W_In in B1 InP (x_W = 25%) was studied in r2SCAN+SOC, where its electronic DOS in a window of about ±0.4 eV centered on the Fermi energy equals 0.551 states/eV per atom.
Br_Te in trigonal Bi3Pt2Te (P-3, no. 147) (substitution level 1/6) was studied in HSE06 hybrid DFT, where its electronic DOS in a window of about ±0.4 eV centered on the Fermi energy equals 0.363 states/eV per atom.
In_Ag in tetragonal AgCu6 (I4/mmm, no. 139) (substitution level 1/5) was studied in r2SCAN+SOC, where its electronic DOS in a window of about ±0.4 eV centered on the Fermi energy equals 0.286 states/eV per atom.
Within r2SCAN+D3(BJ), neutral V_Ag in tetragonal AgMg6Rh (I4/mmm, no. 139) (supercell size: 72 atoms) is found to have an electronic DOS in a window of about ±0.4 eV centered on the Fermi energy of 0.332 states/eV per atom.
Neutral V_Co in rhombohedral Co3GaMg2 (R-3m, no. 166) (supercell size: 24 atoms) was studied in TM, where its electronic DOS in a window of about ±0.4 eV centered on the Fermi energy equals 0.615 states/eV per atom, its spin polarization near the Fermi level equals -37.95 %, its total spin moment per cell equals 14.65 Bohr magnetons and its largest atomic spin magnetic moment equals 1.530 Bohr magnetons.
Within vdW-DF3-opt1, neutral Pd_i in rhombohedral F6PdZr (R-3, no. 148) (supercell size: 32 atoms) is found to have an electronic DOS in a window of about ±0.4 eV centered on the Fermi energy of 0.566 states/eV per atom.
Within HSEsol, Cu_Mg (site 1 of 5) in tetragonal BiIn3Mg12 (P4/mmm, no. 123) (substitution level 1/24) (remark: doubtful) is found to have an electronic DOS in a window of about ±0.4 eV centered on the Fermi energy of 0.324 states/eV per atom.
Within HSE06 hybrid DFT, Ca_Ba in hexagonal BaLaZn4 (P6/mmm, no. 191) (x_Ca = 11.1%) is found to have an electronic DOS in a window of about ±0.4 eV centered on the Fermi energy of 0.599 states/eV per atom.
Neutral V_Ge in tetragonal CaGeRhSi2 (I4mm, no. 107) (supercell size: 25 atoms) was studied in DFT-LDA, where its electronic DOS in a window of about ±0.4 eV centered on the Fermi energy equals 0.421 states/eV per atom.
Within WC, Pt2ZnGa2 (P-3m1) is found to have an electronic DOS in a window of about ±0.4 eV centered on the Fermi energy of 0.309 states/eV per atom.
Within HSEsol, monoclinic AuNiTe4 (P2/m, no. 10) is found to have an electronic DOS in a window of about ±0.4 eV centered on the Fermi energy of 0.421 states/eV per atom.
monoclinic AsRh2Sb (P2_1/c, no. 14) was studied in rVV10, where its electronic DOS in a window of about ±0.4 eV centered on the Fermi energy equals 0.529 states/eV per atom.